DFT results

r²SCAN+rVV10 predicts that cation-codoped polar orthorhombic Hf<sub>0.5</sub>Zr<sub>0.5</sub>O<sub>2</sub> containing Y (6.25% of cation sites) and W (3.12% of cation sites) (unstressed, one Zr<sub>15</sub>Hf<sub>14</sub>Y<sub>2</sub>WO<sub>64</sub> SQS, uniform polarization inversion, polar → tetragonal → reversed polar) (remark: this method missed its lab check; real films switch at far lower fields) has an E<sub>c</sub>,int from the path's maximum slope, forward direction of 12.0 MV/cm and a backward intrinsic coercive field (maximum-slope estimate from the switching path) of 11.2 MV/cm.
PBEsol gives Mg/Si co-substituted wurtzite AlN with cation-site fractions of 8.33% Mg and 8.33% Si (ε = -2% (biaxial), (0001) film, Al<sub>40</sub>Mg<sub>4</sub>Si<sub>4</sub>N<sub>48</sub> SQS supercell, collective wurtzite-to-wurtzite inversion via the layered-hexagonal geometry) (remark: the same calculation in r2SCAN+rVV10 missed its lab check; real films switch at far lower fields) an E<sub>c</sub>,int from the path's maximum slope, forward direction of 43.4 MV/cm and a backward intrinsic coercive field (maximum-slope estimate from the switching path) of 43.3 MV/cm.
PBEsol gives Mg-substituted polar orthorhombic HfO<sub>2</sub> with Mg on 6.25% of cation sites and 3.12% of the O sites vacant to compensate it ((111) epitaxial film, biaxial strain of -2%, alloy modelled by one Hf<sub>30</sub>Mg<sub>2</sub>O<sub>62</sub> SQS, spatially uniform switching via a tetragonal structure) (remark: the same calculation in r2SCAN+rVV10 missed its lab check; the tetragonal structure is distorted; real films switch at far lower fields) an E<sub>c</sub>,int from the path's maximum slope, forward direction of 11.6 MV/cm and a backward intrinsic coercive field (maximum-slope estimate from the switching path) of 9.4 MV/cm.
LDA predicts that cation-codoped polar orthorhombic Hf<sub>0.5</sub>Zr<sub>0.5</sub>O<sub>2</sub> containing Ge (6.25% of cation sites) and Ti (6.25% of cation sites) (zero stress, single Hf<sub>14</sub>Zr<sub>14</sub>Ge<sub>2</sub>Ti<sub>2</sub>O<sub>64</sub> SQS, homogeneous polarization switching via Pbcm, O ions crossing the cation planes) (remark: the same calculation in r2SCAN+rVV10 missed its lab check; real films switch at far lower fields) has an E<sub>c</sub>,int from the path's maximum slope, forward direction of 16.4 MV/cm and a backward intrinsic coercive field (maximum-slope estimate from the switching path) of 16.0 MV/cm.
PBEsol gives Ca/Sn co-substituted wurtzite AlN with cation-site fractions of 12.5% Ca and 12.5% Sn (no applied stress, one quasirandom Al<sub>36</sub>Ca<sub>6</sub>Sn<sub>6</sub>N<sub>48</sub> supercell, single-domain homogeneous reversal by way of the h-BN-type structure) (remark: the same calculation in r2SCAN+rVV10 missed its lab check; real films switch at far lower fields) an E<sub>c</sub>,int from the path's maximum slope, forward direction of 24.9 MV/cm and a backward intrinsic coercive field (maximum-slope estimate from the switching path) of 22.5 MV/cm.
r²SCAN+rVV10 gives Y-substituted polar orthorhombic HfO<sub>2</sub> with Y on 6.25% of cation sites and 1.56% of the O sites vacant to compensate it ((111) epitaxial film, biaxial strain of -1%, alloy modelled by one Hf<sub>30</sub>Y<sub>2</sub>O<sub>63</sub> SQS, spatially uniform switching via a tetragonal structure) (remark: this method missed its lab check; real films switch at far lower fields) an E<sub>c</sub>,int from the path's maximum slope, forward direction of 14.6 MV/cm and a backward intrinsic coercive field (maximum-slope estimate from the switching path) of 12.5 MV/cm.
r²SCAN+rVV10 predicts that Gd-substituted polar orthorhombic HfO<sub>2</sub> with Gd on 6.25% of cation sites and 1.56% of the O sites vacant to compensate it ((111) film, -3% biaxial strain, Hf<sub>30</sub>Gd<sub>2</sub>O<sub>63</sub> SQS cell, homogeneous polarization switching via Pbcm with O crossing the cation planes) (remark: this method missed its lab check; real films switch at far lower fields) has an E<sub>c</sub>,int from the path's maximum slope, forward direction of 14.9 MV/cm and a backward intrinsic coercive field (maximum-slope estimate from the switching path) of 14.9 MV/cm.
PBEsol gives Hf<sub>0.5</sub>Zr<sub>0.5</sub>O<sub>2</sub>:Ce (Pca2₁, Ce on 6.25% of cation sites) ((001) film, +3% biaxial strain, Hf<sub>15</sub>Zr<sub>15</sub>Ce<sub>2</sub>O<sub>64</sub> SQS cell, homogeneous polarization switching with polar and spacer layers interchanged) (remark: the same calculation in r2SCAN+rVV10 missed its lab check; real films switch at far lower fields) an E<sub>c</sub>,int from the path's maximum slope, forward direction of 24.2 MV/cm and a backward intrinsic coercive field (maximum-slope estimate from the switching path) of 34.1 MV/cm.
LDA predicts that wurtzite AlN with Mg on 16.7% of the cation sites and Hf on 16.7% of the cation sites ((0001) film at -1% biaxial strain, one quasi-random Al32Mg8Hf8N48 cell, uniform polarization reversal through the layered hexagonal structure) (remark: the same calculation in r2SCAN+rVV10 missed its lab check; real films switch at far lower fields) has an E<sub>c</sub>,int from the path's maximum slope, forward direction of 26.6 MV/cm and a backward intrinsic coercive field (maximum-slope estimate from the switching path) of 26.0 MV/cm.
r²SCAN+rVV10 predicts that Lu-substituted polar orthorhombic Hf<sub>0.5</sub>Zr<sub>0.5</sub>O<sub>2</sub> with Lu on 6.25% of cation sites and 1.56% of the O sites vacant to compensate it ((111) epitaxial film, biaxial strain of 0%, alloy modelled by one Hf<sub>15</sub>Zr<sub>15</sub>Lu<sub>2</sub>O<sub>63</sub> SQS, spatially uniform switching via a tetragonal structure) (remark: this method missed its lab check; probably an upper bound; real films switch at far lower fields) has an E<sub>c</sub>,int from the path's maximum slope, forward direction of 11.0 MV/cm and a backward intrinsic coercive field (maximum-slope estimate from the switching path) of 10.0 MV/cm.
r2SCAN gives Sr-substituted polar orthorhombic Hf<sub>0.5</sub>Zr<sub>0.5</sub>O<sub>2</sub> with Sr on 3.12% of cation sites and 1.56% of the O sites vacant to compensate it ((001) film, -2% biaxial strain, Zr<sub>16</sub>Hf<sub>15</sub>SrO<sub>63</sub> SQS cell, homogeneous polarization switching via Pbcm with O crossing the cation planes) (remark: the same calculation in r2SCAN+rVV10 missed its lab check; real films switch at far lower fields) an E<sub>c</sub>,int from the path's maximum slope, forward direction of 18.8 MV/cm and a backward intrinsic coercive field (maximum-slope estimate from the switching path) of 20.1 MV/cm.
r2SCAN gives Nd-substituted polar orthorhombic ZrO<sub>2</sub> with Nd on 6.25% of cation sites and 1.56% of the O sites vacant to compensate it ((111) film, -2% biaxial strain, Zr<sub>30</sub>Nd<sub>2</sub>O<sub>63</sub> SQS cell, homogeneous polarization switching via Pbcm with O crossing the cation planes) (remark: the same calculation in r2SCAN+rVV10 missed its lab check; real films switch at far lower fields) an E<sub>c</sub>,int from the path's maximum slope, forward direction of 13.4 MV/cm and a backward intrinsic coercive field (maximum-slope estimate from the switching path) of 13.5 MV/cm.
PBEsol predicts that Sc-substituted polar orthorhombic HfO<sub>2</sub> with Sc on 6.25% of cation sites and 1.56% of the O sites vacant to compensate it ((001) film, +1% biaxial strain, Hf<sub>30</sub>Sc<sub>2</sub>O<sub>63</sub> SQS cell, homogeneous polarization switching via Pbcm with O crossing the cation planes) (remark: the same calculation in r2SCAN+rVV10 missed its lab check; real films switch at far lower fields) has an E<sub>c</sub>,int from the path's maximum slope, forward direction of 18.1 MV/cm and a backward intrinsic coercive field (maximum-slope estimate from the switching path) of 18.0 MV/cm.
LDA gives polar orthorhombic (Pca21) ZrO2 with Al on 3.12% of the cation sites and V on 3.12% of the cation sites (stress-free, one quasi-random Zr30AlVO64 cell, uniform polarization reversal through the tetragonal structure) (remark: the same calculation in r2SCAN+rVV10 missed its lab check; real films switch at far lower fields) an E<sub>c</sub>,int from the path's maximum slope, forward direction of 10.9 MV/cm and a backward intrinsic coercive field (maximum-slope estimate from the switching path) of 9.5 MV/cm.
PBEsol gives Mg/Ge co-substituted wurtzite AlN with cation-site fractions of 16.7% Mg and 16.7% Ge (no applied stress, one quasirandom Al<sub>32</sub>Mg<sub>8</sub>Ge<sub>8</sub>N<sub>48</sub> supercell, single-domain homogeneous reversal by way of the h-BN-type structure) (remark: the same calculation in r2SCAN+rVV10 missed its lab check; real films switch at far lower fields) an E<sub>c</sub>,int from the path's maximum slope, forward direction of 28.8 MV/cm and a backward intrinsic coercive field (maximum-slope estimate from the switching path) of 28.5 MV/cm.
LDA gives polar orthorhombic (Pca21) ZrO2 with Ti on 12.5% of the cation sites ((001) film at -2% biaxial strain, one quasi-random Zr28Ti4O64 cell, uniform polarization reversal with oxygen crossing the cation planes, through Pbcm) (remark: the same calculation in r2SCAN+rVV10 missed its lab check; real films switch at far lower fields) an E<sub>c</sub>,int from the path's maximum slope, forward direction of 13.1 MV/cm and a backward intrinsic coercive field (maximum-slope estimate from the switching path) of 12.3 MV/cm.
r2SCAN predicts that polar orthorhombic ZrO<sub>2</sub> (space group Pca2₁) ((011) film, ε<sub>biax</sub> = -1%, homogeneous ferroelectric switching with a tetragonal intermediate structure) (remark: the same calculation in r2SCAN+rVV10 missed its lab check; real films switch at far lower fields) has an E<sub>c</sub>,int from the path's maximum slope, forward direction of 10.5 MV/cm and a backward intrinsic coercive field (maximum-slope estimate from the switching path) of 10.2 MV/cm.
r2SCAN predicts that wurtzite AlN with Mg on 16.7% of the cation sites and Ti on 16.7% of the cation sites ((0001) film at 0% biaxial strain, one quasi-random Al32Mg8Ti8N48 cell, uniform polarization reversal through the layered hexagonal structure) (remark: the same calculation in r2SCAN+rVV10 missed its lab check; real films switch at far lower fields) has an E<sub>c</sub>,int from the path's maximum slope, forward direction of 25.6 MV/cm and a backward intrinsic coercive field (maximum-slope estimate from the switching path) of 24.9 MV/cm.